[r2SCAN] orthorhombic Ca3In2As4 [Pnnm]: computed minimum direct band gap = 0.67 eV